DFT results

transition-state theory with Eckart tunneling on ωB97M-V//ωB97X-D3(BJ) run on the gas-phase ligand exchange Ni(CH2CHCH2)2 + Zn(C2H5)2 → Ni(CH2CHCH2)(C2H5) + Zn(CH2CHCH2)(C2H5) (remark: not checked against measurements) finished: log10 of the high-pressure-limit rate constant (cm³ molecule⁻¹ s⁻¹) at 100 °C = -21.0, log10 of the high-pressure-limit rate constant (cm³ molecule⁻¹ s⁻¹) at 200 °C = -18.4, log10 of the high-pressure-limit rate constant (cm³ molecule⁻¹ s⁻¹) at 300 °C = -17.4, log10 of the high-pressure-limit rate constant (cm³ molecule⁻¹ s⁻¹) at 400 °C = -17.1
transition-state theory with Eckart tunneling on PBE0-D3(BJ)//ωB97X-D3(BJ) run on gas-phase conversion of Rh(acac) into RhH(acac)(CH3) by oxidative addition of CH4, acac: acetylacetonate (remark: the same calculation in ωB97M-V missed its lab check on rates; a ground state's spin is unsure; needs a change of spin, so may be far slower; overstated, as the saddle lies below the reactants; may be far slower at low pressure) finished: log₁₀ k_∞ at 100 °C (singlet PES, k_∞ in cm³ molec⁻¹ s⁻¹) = -10.5, log₁₀ k_∞ at 200 °C (singlet PES, k_∞ in cm³ molec⁻¹ s⁻¹) = -11.1, log₁₀ k_∞ at 300 °C (singlet PES, k_∞ in cm³ molec⁻¹ s⁻¹) = -11.5, log₁₀ k_∞ at 400 °C (singlet PES, k_∞ in cm³ molec⁻¹ s⁻¹) = -11.7
transition-state theory with Eckart tunneling on PBE0-D3(BJ)//ωB97X-D3(BJ) run on gas-phase reaction Al(CH3CH(CH3)O)(CH3)2 + SiH(NH2)3 → AlH(CH3)2 + Si(NH2)3(OCH(CH3)2), second reactant: a molecular model of a hydride on nitride; surface modeled: silicon nitride (remark: not checked against measurements; overstated, as the saddle lies below the reactants) finished: log10 of the high-pressure-limit rate constant (cm³ molecule⁻¹ s⁻¹) at 100 °C = -15.9, log10 of the high-pressure-limit rate constant (cm³ molecule⁻¹ s⁻¹) at 200 °C = -16.1, log10 of the high-pressure-limit rate constant (cm³ molecule⁻¹ s⁻¹) at 300 °C = -16.2, log10 of the high-pressure-limit rate constant (cm³ molecule⁻¹ s⁻¹) at 400 °C = -16.3
transition-state theory with Eckart tunneling on r2SCAN-D4//ωB97X-D3(BJ) run on gas-phase ligand exchange MoH2Cp2 + SiH2Cl2 → MoHCp2Cl + SiH3Cl (remark: not checked against measurements) finished: log10 of the high-pressure-limit rate constant (cm³ molecule⁻¹ s⁻¹) at 100 °C = -32.4, log10 of the high-pressure-limit rate constant (cm³ molecule⁻¹ s⁻¹) at 200 °C = -28.6, log10 of the high-pressure-limit rate constant (cm³ molecule⁻¹ s⁻¹) at 300 °C = -26.1, log10 of the high-pressure-limit rate constant (cm³ molecule⁻¹ s⁻¹) at 400 °C = -24.4